Computed values

PBEsol predicts that the Ra$_2$TeH$_2$ (101) surface (space group I4/mmm) (4.2 Å thick) has an electron affinity χ of 1.2 eV.